compound & space group & theory & remark & net moment [μB/atom] \\
\hline
Li3Be2PO4F4 & #82 & r2SCAN meta-GGA & - & 0.00 \\
ZrPrCl7 & #4 & r2SCAN+rVV10 & 4f moments left out & 0.00 \\